First-principles data

crystal; space group; system; theory; c-axis phonon thermal conductivity κ_ph at T = 500 K (Boltzmann transport equation, r²SCAN meta-GGA) [W m⁻¹ K⁻¹]
Ga3AlN4; P63mc; temperature: 500; DFT-r2SCAN; 71.23